When CHC* → C2* + H* on Al/Rh-terminated RhAl(110) is calculated with RPBE//rev-vdW-DF2, the activation barrier from the adsorbed reactant is 1.27 eV. When the dissociation of Al(CH3CH(CH2)CH3)2(Cp)* into Al(CH3CH(CH2)CH3)(Cp)* and CH3CH(CH2)CH3* on Al/Ni-terminated NiAl(110) is calculated with RPBE//rev-vdW-DF2 (remark: the saddle has no imaginary mode on a rigid slab; the reactant is unbound in this method, so this means little), the activation barrier from the adsorbed reactant is 0.17 eV. We ran optB88-vdW//rev-vdW-DF2 on the reaction SiClF3* → SiClF2* + F* on Si-terminated PtSi(011) (axes b < a < c) (remark: the same calculation in rev-vdW-DF2 missed its lab check) and found that its activation barrier from the adsorbed reactant is 0.94 eV and its energy of the transition state relative to the gas-phase reactant is 0.58 eV. When the reaction MoNCl3* → MoNCl2* + Cl* on Mo/N-terminated β-Mo2N(001) is calculated with optB88-vdW//rev-vdW-DF2 (remark: the same calculation in rev-vdW-DF2 missed its lab check), the activation barrier from the adsorbed reactant is 0.18 eV.